Calculated properties

Within rev-vdW-DF2, Ta6NbPdS (P4/nmm) is found to have a ρ of 14.15 g/cm3, a formation energy ΔE_cp relative to the most competing phases of 30 meV atom⁻¹ and a density of states at the Fermi energy of 0.75 per eV per atom.
A (0001) slab of trigonal CsSc3Se6Th2 (P-3m1) was studied in r2SCAN meta-GGA, where its E_surf equals 0.34 J m-2.
Within r2SCAN meta-GGA, cubic NpO4Th (Fd-3m) is found to have a formation energy per atom of -3.93 eV per atom.
hexagonal AgB8Hf2In5O24 (P63/m) was studied in r2SCAN meta-GGA, where its formation energy per atom equals -2.47 eV per atom.